WMoS3Se (Pmc21), sheet, 2 layers
functional: HISS+SOC
remark: doubtful
ionization potential: 6.3 eV

monoclinic Sn3Ag2Se8(1 1 0) surface (C2/m), 13.0 Å slab
functional: HISS
ionization potential: 6.1 eV

trigonal Zn2Ba2O2SeTe(11-20) surface (P3m1), 6.3 Å slab
functional: HSE06 hybrid DFT
ionization potential: 4.9 eV

LiAuH2 (R-3m), (11-20) surface, 4.7 Å film
functional: HSE12
ionization potential: 5.7 eV

RbTlS (P3m1), (11-20) surface, 8.6 Å film
functional: r2SCAN meta-GGA
ionization potential: 3.6 eV

monoclinic SbSe2 (C2/m), 2D sheet, 2-layer slab
functional: HSE06+D3
remark: doubtful
ionization potential: 5.2 eV

LaMnSbO6 (P312), (11-20) surface, 7.7 Å film
functional: r2SCAN meta-GGA
ionization potential: 6.4 eV

tetragonal CdMg2N2(1 1 0) surface (I4/mmm), 6.6 Å slab
functional: HSE03
remark: doubtful: this k-mesh is coarse for a metal
ionization potential: 4.6 eV

monoclinic In2Rb2As2O(0 1 0) surface (C2/m), 4.3 Å slab
functional: r2SCAN meta-GGA
ionization potential: 2.7 eV

gallium(II) selenide, substitutional arsenic on the selenium site in a sheet, 1 out of 18
functional: r2SCAN meta-GGA
ionization potential: 5.8 eV

Bi2Ti2O7 (C2/m), (110) surface, 16.7 Å film
functional: optB86b-vdW
ionization potential: 6.3 eV

monoclinic Sr2ZnNBi(0 1 0) surface (P2_1/m), 8.4 Å slab
functional: GGA-PBEsol
ionization potential: 3.6 eV